formula; space group; theory; remark; C33 [GPa]; C44 [GPa]
VMn4Mo5; P4/mmm; r2SCAN meta-GGA; doubtful: a missing or small moment may come from starting with too little spin, or none; 407.4; 93.42